DFT results

Task: estimate the r2SCAN result for monoclinic Pd5RuTe4 in C2.
Answer: magnetic moment per atom 0.00 μ_B/atom

Task: estimate the r2SCAN+rVV10 result for orthorhombic LiMgMnIn14As16 in Fmm2.
Answer: magnetic moment per atom 0.12 μ_B/atom

Q: What does r2SCAN+rVV10 give for triclinic ordered Ba1.5Sr0.5C3 in P-1?
A: The magnetic moment per atom is 0.00 μ_B/atom.

Q: What does r2SCAN+rVV10 give for tetragonal Mg12Zn3NbTe16 in I-42m (remark: the magnetic order is undecided)?
A: The magnetic moment per atom is 0.09 μ_B/atom.

Task: estimate the r2SCAN result for tetragonal Hf2NbOs4Ga in P4/mmm.
Answer: magnetic moment per atom 0.00 μ_B/atom

Q: What does r2SCAN give for rhombohedral Ba2La2Cu13 in R-3m (remark: the magnetic order is undecided)?
A: The magnetic moment per atom is 0.04 μ_B/atom.

Task: estimate the r2SCAN+rVV10 result for rhombohedral ordered In1.5Al5.5O9 in R32.
Answer: magnetic moment per atom 0.00 μ_B/atom

Q: What does r2SCAN give for Ir4GeAs3 in Pm?
A: The magnetic moment per atom is 0.00 μ_B/atom.

Task: estimate the r2SCAN result for pure-silica zeolite A (SiO2).
Answer: magnetic moment per atom 0.00 μ_B/atom

Q: What does r2SCAN give for rhombohedral Pt4Cu3Sb in R-3m?
A: The magnetic moment per atom is 0.00 μ_B/atom.

Q: What does r2SCAN give for hexagonal BaNi2P4 in P6222?
A: The magnetic moment per atom is 0.00 μ_B/atom.

Q: What does r2SCAN give for monoclinic Mg3Be8Al6Ge2N16 in C2/m?
A: The magnetic moment per atom is 0.00 μ_B/atom.